Formula & Space group & System & Functional & Remark & Result \\
\hline
hydrogenated amorphous silicon carbon nitride (SiCN:H) with 21 at.% H (model composition Si$_{46}$N$_{32}$C$_{26}$H$_{28}$) & - & one He atom, deepest energy well in a single cell, centered 2.19 Å from the closest atom of the undisturbed matrix, with a closest contact of 2.20 Å between He and H & PBE0-D3(BJ) on r2SCAN+rVV10 geometries & not checked against measurements; the glass is a bond-switching model & gas insertion energy E$_{ins}$ (w.r.t. the free gas, negative for binding) -0.02 eV \\
Rh interstitial in hydrogenated amorphous silicon nitride (a-SiN:H, 20 at.% H) & - & charge state +1, E$_{F}$ at midgap, averaged over the lowest-energy site of each cell & r2SCAN & not checked against measurements; the glass is a bond-switching model; the glass settled further in some cells & solution energy with bulk rhodium as the reference state 1.88 eV; solution energy relative to a free Rh atom -3.53 eV \\
an extra Mg atom in amorphous SiBCN with 8% H & - & charge +2, Fermi level at mid-gap, mean over cells' lowest sites & PBEsol on r2SCAN geometries & not checked against measurements; the glass is a bond-switching model; the guest binds to a flaw of the glass in some cells; the glass settled further in some cells & solution energy with bulk magnesium as the reference state -0.97 eV; solution energy relative to a free Mg atom -2.69 eV \\
Rh & Fm$\bar{3}$m & Cl in an interstitial position, lowest-energy site, Cl coordinated by 6 Rh, relative to gas-phase Cl$_{2}$ & PBEsol on rescaled r2SCAN geometries & not checked against measurements; the small cell strains the interstitial, raising its energy & solution energy E$_{sol}$ excluding zero-point energy 5.32 eV; solution energy including r2SCAN zero-point energy 5.38 eV \\
borophosphosilicate glass with three B and two P to 14 Si (modelled as Si28B6P4O75) & - & one Kr atom, at one cell's lowest site, centred 3.09 Å from the nearest atom of the undisturbed glass, closest contact Kr to O 3.23 Å & PBE0-D3(BJ) on r2SCAN+rVV10 geometries & not checked against measurements; the glass is a bond-switching model & gas insertion energy E$_{ins}$ (w.r.t. the free gas, negative for binding) -0.20 eV \\
SiBCN glass (H atomic fraction 8%, model stoichiometry Si$_{28}$B$_{24}$N$_{54}$C$_{8}$H$_{10}$) & - & one Kr atom, deepest energy well in a single cell, centered 3.1 Å from the closest atom of the undisturbed matrix, with a closest contact of 3.17 Å between Kr and H & rev-vdW-DF2 on r2SCAN+rVV10 geometries & not checked against measurements; the glass is a bond-switching model; bonds of the glass change; counted from a lower form of the glass & gas insertion energy E$_{ins}$ (w.r.t. the free gas, negative for binding) -0.26 eV \\
Mg atom inserted into amorphous Si$_{3}$N$_{4}$ & - & q = 0, ensemble mean over amorphous models, lowest-energy site in each & DD-PBE0 on r2SCAN geometries & not checked against measurements; a learned potential made the glass; the guest binds to a flaw of the glass in some cells & solution energy relative to a free Mg atom -2.57 eV \\
an extra Co atom in fluorosilicate glass (SiOF) with 7% F & - & charge +2, Fermi level at mid-gap, mean over cells' lowest sites & r2SCAN+rVV10 on r2SCAN geometries & not checked against measurements; the glass is a bond-switching model & solution energy with bulk cobalt as the reference state 3.99 eV; solution energy relative to a free Co atom -0.90 eV \\
Cu & Fm$\bar{3}$m & vacancy-trapped sulfur, S neighboring 12 Cu, incl. vacancy formation, μ_S from H$_{2}$S with H$_{2}$ as product & RPBE on rescaled r2SCAN geometries & not checked against measurements & solution energy E$_{sol}$ excluding zero-point energy 1.13 eV; solution energy including r2SCAN zero-point energy 1.02 eV \\
TiAl$_{3}$ & I4/mmm & Cl in an interstitial position, chlorine in its most stable position, adjacent to 3 Al and 2 Ti, off-site displacement of host Al, uptake from HCl with H$_{2}$ evolution & RPBE on rescaled r2SCAN geometries & not checked against measurements & solution energy E$_{sol}$ excluding zero-point energy 4.70 eV; solution energy including r2SCAN zero-point energy 4.71 eV \\
TaN & P-6m2 & O trapped at a vacancy of N, O next to 6 Ta and 8 N, including the vacancy's formation, O taken from H2O with release of H2, removed N referred to the pure element & RPBE on rescaled r2SCAN geometries & not checked against measurements & solution energy E$_{sol}$ excluding zero-point energy 1.78 eV; solution energy including r2SCAN zero-point energy 1.57 eV \\
Si$_{2}$N$_{2}$O with an amorphous structure & - & one Ar atom, deepest energy well in a single cell, centered 2.67 Å from the closest atom of the undisturbed matrix, with a closest contact of 2.79 Å between Ar and O & r2SCAN+rVV10 & not checked against measurements; a learned potential made the glass & gas insertion energy E$_{ins}$ (w.r.t. the free gas, negative for binding) 0.11 eV; zero-point vibrational energy (ZPVE) correction to the solution energy 0.02 eV \\